- NbFeGe [Pnma]: r²SCAN+rVV10 mean density of states in a window of roughly ±0.4 eV centred on EF 0.684 states/eV per atom